DFT results

ScCu₉Al₂ (space group C2/m), V(Al)⁰ defect, 36-site supercell, all Δμ = 0 relative to the elemental phases / DFT-r2SCAN / defect formation energy 1.92 eV